Computed values

compound	space group	system	functional	remark	result
an isolated pair of neutral Tc and Pb atoms	-	lowest electronic state found, spin-unrestricted	scalar-relativistic r2SCAN	-	expectation value of S² (0.9 Å apart) 0.76; expectation value of S² (1 Å apart) 0.75; expectation value of S² (1.1 Å apart) 0.75; expectation value of S² (1.2 Å apart) 0.76; expectation value of S² (1.3 Å apart) 0.76; expectation value of S² (1.4 Å apart) 0.75
the gas-phase dissociative electron attachment e⁻ + ScI2(OH) → ScI2⁻ + OH	-	-	CCSD(T)//ωB97X-D3(BJ)	not checked against measurements	thermochemical threshold energy at 0 K 3.96 eV
wurtzite ZnO	P6_3mc	carbon incorporated on the oxygen sublattice (C_O), energetically preferred configuration in each charge state	DD-r2SCAN	not checked against measurements	lowest principal value of the elastic dipole (positive if it expands the crystal) (charge -1, Fermi level at the valence band top) 0.1 eV; middle principal value of the elastic dipole (positive if it expands the crystal) (charge -1, Fermi level at the valence band top) 4.0 eV; highest principal value of the elastic dipole (positive if it expands the crystal) (charge -1, Fermi level at the valence band top) 4.1 eV
low-density amorphous InGaZnO4 (4.75 g/cm³)	-	Ga atom (bonded to 4 O; 3.17 Å from the defect) at interstitial H (charge -1; as H on metal; nearest metals In at 1.9 Å, In at 1.9 Å, Ga at 3.2 Å, Ga at 3.2 Å and Zn at 3.3 Å)	LAK on r2SCAN geometries	such values missed their lab check; a learned potential made the glass; usually not the lowest form at this charge; includes a lasting rearrangement of the glass	quadrupole coupling C_Q of ⁷¹Ga -12.8 MHz
polar orthorhombic Hf0.5Zr0.5O2 with Ce substituting for 6.25% of the cations	-	(001)-oriented film, ε = +1% (biaxial), one Hf15Zr15Ce2O64 special quasirandom structure, monodomain, x1 along the long cell axis, x3 along P referenced to fluorite	DFT-r2SCAN	not checked against measurements	elastic constant C44 85 GPa; elastic constant C55 73 GPa; elastic constant C66 109 GPa
[CoF4(H2O)2]- in aqueous media	-	oct., spin mult. 1	ωB97M-V/SMD//B3LYP-D4 with 12 explicit outer waters	-	total intrinsic atomic orbital charge on the outer waters -0.13 e
a 4-atom Ta cluster on bare TiC(100)	-	lowest form found, unreacted with the surface	r2SCAN+rVV10	this method missed its lab check	binding energy per atom against isolated adatoms (positive if bound) 1.00 eV; energy per atom relative to the bulk metal 1.61 eV; binding energy per atom against free atoms (positive if bound) 6.70 eV; energy to split into adsorbed clusters of 2 and 2 atoms 2.86 eV
cyclo[CCCHCHCH](ads) → CCHCHCHC(ads) on Ru(10-11)	-	-	harmonic transition-state theory on r2SCAN+rVV10//rev-vdW-DF2	the same calculation in rev-vdW-DF2 missed its lab check on barriers; no saddle, as the path falls straight to the products	log10 of the forward rate constant in s⁻¹ (200 °C) 6.0; log10 of the forward rate constant in s⁻¹ (300 °C) 7.4; log10 of the forward rate constant in s⁻¹ (400 °C) 8.4; log10 of the backward rate constant in s⁻¹ (300 °C) -2.8
palladium atom replacing selenium in a free-standing 2H-MoSe2 monolayer	-	-	dielectric-dependent range-separated hybrid r2SCAN	such values missed their lab check	transition level above valence band (0/-1) 2.06 eV; transition level below conduction band (0/-1) 0.38 eV; transition level relative to the vacuum level (0/-1) -3.92 eV
(2×1) Si0.5Ge0.5(100) with one hydrogen atom chemisorbed on each atom of the surface dimers	-	etch step (*Ge)2(*GeH)Si(OH) + H2O(g) + H2O(g) → (*Ge)(*GeH)Si(OH)2 + *GeH + H2O(g) (H2O breaking the Si-Ge back bond, with a second H2O as the proton's relay), reacting Si: initial d(Si-O) = 1.66 Å, d(Si-Ge) = 2.39, 2.39, 2.46 Å, 2.39 Å bond broken, 1.22 nm² supercell	HSE06-D3(BJ)//r2SCAN+rVV10	its k-points omit Γ, so the gap may be too wide; one random arrangement of the alloy	lowest unoccupied level of the slab (after the step, with any gaseous product gone, relative to vacuum) -3.03 eV
low-cristobalite SiO2(101) with 4.9 single silanol groups per square nanometre	-	reaction O-AlMe2* + H2O → O-AlMe(OH)* + CH4 (co-reactant's ligand exchange; following O-H* + AlMe3 → O-AlMe2* + CH4; the grafted Al is bonded to one O and one OH of the surface), surface cell area 1.63 nm²	r2SCAN+rVV10	not checked against measurements	adsorption energy before reaction (negative if bound) -0.94 eV; reaction energy (from the separated reactants to the separated products) -1.53 eV; reaction energy (from the separated reactants to the separated products, at the best site found) -1.90 eV; reaction energy (from the separated reactants to the adsorbed products, before desorption) -1.21 eV
MgCp2 adsorbed on hydroxylated α-Al2O3(0001), with 15.3 bridging OH per nm²	-	intact molecule, surface coverage 0.73 nm^-2	rev-vdW-DF2//r2SCAN+rVV10	not checked against measurements; partly dissociated, with a bond stretched by over 18%	adsorption energy (negative if bound) -0.71 eV
Ge(100)-(2×1) with one Cl on each dimer atom and adsorbed B2H6	-	intact molecule, surface coverage 0.78 nm^-2	r2SCAN+rVV10	-	net Bader charge on the adsorbate 0.00 e; vacuum level shift on adsorption -0.02 eV
amorphous In-Ga-Zn oxide (In:Ga:Zn = 5:1:3)	-	O atom (bonded to 2 In and 1 Ga; 2.87 Å from the defect) at an O vacancy holding one H (charge +1; as H on metal; the missing O was bonded to 2 In and 1 Zn; nearest metals In at 2.1 Å, In at 2.1 Å, Zn at 2.2 Å, In at 3.2 Å and Zn at 3.2 Å)	DFT-r2SCAN	such values missed their lab check; a learned potential made the glass	quadrupole coupling C_Q of ¹⁷O 4.04 MHz; field-gradient asymmetry η 0.86
Si(110) (rest of the surface covered with H)	-	reaction Si2H5* + H* → SiH2* + SiH4(g) (elimination from an adsorbed fragment; the group's SiH3 leaves with the other site's H, and its Si atom bonds to that site) at two bonded surface atoms (Si-Si2H5 and Si-H), 1.25 nm² surface cell	HSE06-D3(BJ)//r2SCAN+rVV10 with a CCSD(T) cluster correction	not checked against measurements; a lower path may exist	activation barrier 3.09 eV; reverse barrier (from the adsorbed products) 1.53 eV
gas-phase reaction ScCl3(PH3) → ScCl3 + PH3	-	-	ωB97M-V//PBE0-D3(BJ)	not checked against measurements	bond dissociation enthalpy at 298 K 85.1 kJ/mol; Gibbs energy of reaction at 298 K and 1 bar 45 kJ/mol; Gibbs energy of reaction at 500 K and 1 bar 16 kJ/mol; Gibbs energy of reaction at 700 K and 1 bar -12 kJ/mol
dissociative electron attachment to gas-phase SiH(NCO) producing SiH⁻ and NCO	-	-	ωB97M-V//ωB97X-D3(BJ)	not checked against measurements	thermochemical threshold energy at 0 K 3.62 eV
a single Cu adatom on one layer of pseudomorphic Rh on Cu(111)	-	-	r2SCAN+rVV10	not checked against measurements; the slab's magnetism may be an artefact; the added element's arrangement is assumed	hopping diffusion barrier in the easiest direction 0.062 eV
HCl + Ti(NH2)3(NHTi(NH2)3) → TiCl(NH2)3 + Ti(NH2)4 (in water)	-	1 mol dm⁻³ in pure water, undissociated forms, no explicit solvent	ωB97M-V/SMD//B3LYP-D4	checked against only a few measurements	Gibbs energy of reaction at 25 °C -95.5 kJ/mol; electronic energy of reaction -81.8 kJ/mol
the reaction TaBr5(g) + 5 Al(CH3)3(g) → Ta(s) + 5 Al(CH3)2Br(g) + 5 CH3(g)	-	-	r2SCAN+rVV10//rev-vdW-DF2	this method missed its lab check, putting depositions too far uphill	electronic reaction energy 6.09 eV; reaction free energy with each gas at 1 bar (200 °C) 2.84 eV; reaction free energy with each gas at 1 bar (300 °C) 2.25 eV; reaction free energy with each gas at 1 bar (400 °C) 1.67 eV
aqueous-phase OH⁻-induced scission of the phosphorus–oxygen bond in PO(OH)2-OPO(OH)2 (a cluster representing phosphorus-doped silica glass)	-	reactants plus 3 explicit H2O, etchant conc. 1 M, dissociative mechanism	ωB97M-V/C-PCM//B3LYP-D4	this method missed its lab check; no saddle was found, so a constrained structure stands in for it; in ωB97M-V/SMD it lies below a neighboring minimum, so is no barrier from that side	Gibbs energy of the first transition state relative to the separated reactants (P-O breaks and 3 H transfers, 25 °C) -11.2 kJ/mol; Gibbs energy of the second transition state relative to the separated reactants (P-O forms, 25 °C) -9.1 kJ/mol
Rh(PF3)4* → Rh(PF3)3* + PF3* on Si-terminated RhSi(011) (MnP type, lattice parameters b < a < c)	-	-	RPBE//rev-vdW-DF2	no saddle, as the path falls straight to the products; the top lies below the separated reactants or products	energy of the proposed path's top above the adsorbed reactant -0.02 eV
periodic (110) heterostructure of alternating B1-phase SrO and BaO layers	-	2 and 2 cation planes in turn, stress-free, space group Pmmn	HSE06 on r2SCAN+rVV10 geometries	not checked against measurements	calculated band gap 3.64 eV
zinc and tantalum co-doped GaN, hexagonal BN-like polymorph with planarity enforced, 4.17% and 2.08% of cation sites respectively	-	fully relaxed Ga45Zn2TaN48 supercell, one special quasi-random structure	DFT (LDA)	the same calculation in HSE06 missed its lab check	calculated band gap (counting any defect levels) 1.61 eV
*Rh(C2H4) → *Rh + *C2H4 on Rh(111)	-	-	r2SCAN+rVV10//rev-vdW-DF2	the same calculation in rev-vdW-DF2 missed its lab check; the slab's lower magnetic state isn't used	activation barrier from the adsorbed reactant 0.46 eV
gaseous GeH(NH2)3⁺	-	doublet, cation of: triaminogermane	ωB97X-D3(BJ)	-	largest N-Ge-N angle 113 degrees
amorphous In-Ga-Zn oxide (In:Ga:Zn = 3:2:1)	-	In atom (bonded to 6 O; 3.88 Å from the defect) at an O vacancy (charge 0; the missing O was bonded to 2 In and 2 Ga; nearest metals In at 1.9 Å, Ga at 2.2 Å, In at 2.3 Å, Ga at 2.4 Å and In at 2.9 Å)	DFT-r2SCAN	such values missed their lab check, which had only other elements; a learned potential made the glass; the sign means little, as η is near 1	quadrupole coupling C_Q of ¹¹⁵In -308 MHz; field-gradient asymmetry η 0.99
CCHC(C)O(a) → CCC(C)O(a) + H(a) on the Mo(110) facet	-	-	optB88-vdW//rev-vdW-DF2	the same calculation in rev-vdW-DF2 missed its lab check	activation barrier from the adsorbed reactant 1.07 eV
hydrogenated amorphous SiCN with 39 atomic percent hydrogen (simulated as Si36N22C28H54)	-	one He atom, at one supercell's bottleneck, with a closest He–H contact of 2.17 Å and its centre 1.88 Å from the nearest atom of the empty host	r2SCAN on r2SCAN+rVV10 geometries	not checked against measurements; the glass is a bond-switching model	barrier to permeation (highest point of the easiest path through the glass, relative to the free gas) 0.16 eV; barrier to diffusion (highest point of the easiest path through the glass, relative to the lowest site) 0.15 eV
formation of the RuO2⁺/H⁻ ion pair in electron collisions with free RuO2H molecules	-	-	CCSD(T)//ωB97X-D3(BJ)	not checked against measurements; some of this molecule's thresholds have a large triples correction	thermochemical threshold energy at 0 K 11.77 eV
gaseous GaHF2⁻	-	doublet, anion of: difluorohydridogallium	ωB97X-D3(BJ)	-	Ga-H distance 1.628 Å; Ga-F distance (center to ligand) 1.842 Å; F-Ga-F angle 104 degrees; F-Ga-H angle 108 degrees
AlBrCl3* dissociation to AlCl3* + Br* on the Al3Sc(111) surface exposing both Al and Sc	-	-	optB88-vdW//rev-vdW-DF2	this method puts whole depositions too far uphill	reaction energy (each species adsorbed separately) -0.61 eV